First-principles data

We ran HSE06 on rhombohedral silver cadmium chloride Ag4CdCl8 [R-3, No. 148] and found that its calculated E_g is 0.0 eV.
We ran r2SCAN on Ni7PdPt4 [P-1] and found that its calculated E_g is 0.0 eV.
We ran HSE06 on rhombohedral europium gadolinium osmium oxide Eu2GdOsO6 [R-3, No. 148] and found that its calculated E_g is 0.4 eV.
We ran HSE06 on monoclinic sodium bismuth neptunium telluride Na3Bi2NpTe6 [C2/m, No. 12] and found that its calculated E_g is 2.2 eV.
We ran HSE06 on orthorhombic CeLaSe2S [Cmcm, No. 63] and found that its calculated E_g is 1.4 eV.
When tetragonal Pd2ZnAl3 intermetallic [P4/mmm, No. 123] is calculated with r2SCAN, the calculated E_g is 0.0 eV.
We ran HSE06 on rhombohedral strontium copper selenide SrCu3Se3 [R-3, No. 148] and found that its calculated E_g is 0.0 eV.
We ran r2SCAN on Ba2Sr3In5Sn [P-6m2] and found that its calculated E_g is 0.0 eV.
We ran r²SCAN+rVV10 on Ag6Br5Cl [P3m1] and found that its calculated E_g is 1.5 eV.
When orthorhombic Zn13Ga3 intermetallic [Amm2, No. 38] is calculated with r2SCAN, the calculated E_g is 0.0 eV.
When tetragonal Ga2SbTe4 [P4/nnc, No. 126] is calculated with HSE06, the calculated E_g is 1.3 eV.
When hexagonal cesium europium sulfide CsEuS2 [P6_3/mmc, No. 194] is calculated with HSE06, the calculated E_g is 1.1 eV.
We ran HSE06 on orthorhombic cesium rubidium gallium bromide Cs2RbGaBr4 [Imma, No. 74] and found that its calculated E_g is 4.2 eV.
When monoclinic ruthenium arsenide Ru2As3 [C2/m, No. 12] is calculated with HSE06, the calculated E_g is 0.0 eV.
We ran HSE06 on monoclinic CrSbS2 [P2_1/m, No. 11] and found that its calculated E_g is 0.0 eV.
When orthorhombic PtSbSe [Pmn2_1, No. 31] is calculated with HSE06, the calculated E_g is 0.0 eV.